Calculated properties

[PET-OMAD-S (machine-learned potential)] CsRbAgSb [Ama2]: ΔEf = -0.36 eV per atom
[DFT-HSE06] Ba₃Ca₃Bi₂SbH₃ [R32]: ΔEf = -0.89 eV per atom
[DFT-PBEsol] Mg₂Zn₄S₅Se [Pmm2]: ΔEf = -0.82 eV per atom
[r2SCAN+rVV10] VRh₇ [Fm3̄m]: ΔEf = -0.20 eV per atom
[vdW-DF2] MoRu4Co [R3] (remark: doubtful: it includes the strain energy of another functional's geometry): ΔEf = 0.15 eV per atom
[DFT-HSE06] Be2Ta [P6/mmm]: ΔEf = -0.26 eV per atom
[optB88-vdW] NaInZrSe₃ [P2₁/m] (remark: doubtful: it includes the strain energy of another functional's geometry): ΔEf = -1.12 eV per atom
[PET-OMAD-S (machine-learned potential)] Au5AgGa [P4/mmm]: ΔEf = -0.07 eV per atom
[DFT-r2SCAN] SnGe5Si2 [R3m]: ΔEf = 0.06 eV per atom
[DFT-r2SCAN] BaSe [P6₃/mmc]: ΔEf = -2.32 eV per atom [experiment: BaSe (Fm-3m): formation enthalpy -89 kcal/mol (298.15 K)]
[PBEsol+D3(BJ)] GaBiO4 [Cmmm]: ΔEf = -1.36 eV per atom
[SevenNet-0+D3(BJ) (machine-learned potential)] BaSeSO6 [R3]: ΔEf = -1.51 eV per atom
[optB86b-vdW] ordered In₀.₄Ga₀.₆As₀.₈P₀.₂ [Cm] (remark: doubtful: it includes the strain energy of another functional's geometry): ΔEf = -0.25 eV per atom
[vdW-DF3-opt2] BaAgIBr2 [C2/m] (remark: doubtful: it includes the strain energy of another functional's geometry): ΔEf = -1.59 eV per atom
[rev-vdW-DF2] Ba2SrCaBi2Br2 [R3m]: ΔEf = -1.53 eV per atom
[DFT-HSE06] Zr₃NbCN₃ [Amm2] (remark: doubtful: it includes the strain energy of another functional's geometry): ΔEf = -1.49 eV per atom
[DFT-r2SCAN] Nb₆RhGa [Pm3̄]: ΔEf = -0.29 eV per atom
[DFT-r2SCAN] LaMnCo2 [R-3m]: ΔEf = 0.07 eV per atom
[DFT-PBEsol] MgYNi₂Si₂ [P3̄m1]: ΔEf = -0.68 eV per atom
[rSCAN] full-Heusler Ba₂AuSb (remark: doubtful: it includes the strain energy of another functional's geometry): ΔEf = -1.07 eV per atom
[SOGGA] RbYS₂ [P3̄m1]: ΔEf = -1.82 eV per atom
[DFT-PBEsol] TaNiP [P6̄m2]: ΔEf = -0.79 eV per atom
[AM05] RuAu [P4/nmm] (remark: doubtful: it includes the strain energy of another functional's geometry): ΔEf = 0.19 eV per atom
[DFT-PBEsol] ordered Fe₃Al₀.₅Ga₀.₅Si₂ [I4/mmm]: ΔEf = -0.55 eV per atom